Calculated properties

clean tungsten (110) surface, (diisopropylamino)silane adsorbed on a full inhibitor layer of butanethiol (bound by BuSH → C4H9S* + ½ H2; 6.1 per nm²), less one molecule per cell,, 1.48 nm² of surface per supercell by r²SCAN+rVV10 (remark: the reference layer relaxed to a lower form) => nearest-neighbor distance from the molecule's Si to inhibitor H 2.67 Å, vertical distance of the precursor's Si above the undisturbed layer's highest heavy atom 1.0 Å, net Bader charge of the adsorbed molecule 0.01 e